{"formula": "hexagonal Ni1 Sb2 Zr6", "sg": "P-62m", "xc": "r2SCAN", "net magnetic moment μ [μ_B/atom]": 0.00}
{"formula": "monoclinic ordered In0.5Ga0.5AlO3", "sg": "C2/c", "xc": "r2SCAN", "net magnetic moment μ [μ_B/atom]": 0.00}